Calculated properties

HSE06+D3(BJ)//r²SCAN+rVV10 run on a 6-atom Pd cluster on bare Si(100), with buckled dimers (p(2×2)), lowest form found, unreacted with the surface (remark: the same calculation in r2SCAN+rVV10 missed its lab check; an atom lies within the surface; a larger cell may hold a lower, longer shape; rests on an intact structure that is metastable against reacting with the surface; the flat form isn't level) finished: Eb = (E_slab + n E_atom − E_cluster/slab)/n = 3.93 eV, energy cost of dividing into two surface-bound clusters with 4 and 2 atoms = 0.18 eV
GGA-PBEsol run on supported Nb_3 cluster on W(110) with a half-monolayer (2×1) adlayer of O in 3-fold hollows, lowest form found, including any reaction with the surface (remark: the same calculation in r2SCAN+rVV10 missed its lab check; it reacts with the surface, and a lower structure may well be missing; the program warned about an electronic state) finished: Eb = (E_slab + n E_atom − E_cluster/slab)/n = 7.50 eV
GGA-PBEsol run on Nb4 cluster on Ta(110), lowest form found, unreacted with the surface (remark: the same calculation in r2SCAN+rVV10 missed its lab check; the program warned about an electronic state) finished: Eb = (E_slab + n E_atom − E_cluster/slab)/n = 7.19 eV
HSE06+D3(BJ)//r²SCAN+rVV10 run on a 2-atom Co cluster on monolayer MoTe2, lowest form found, unreacted with the surface (remark: the same calculation in r2SCAN+rVV10 missed its lab check; an atom lies within the surface; a much lower form may have been missed; rests on an intact structure that is metastable against reacting with the surface; the flat form isn't level) finished: Eb = (E_slab + n E_atom − E_cluster/slab)/n = 2.14 eV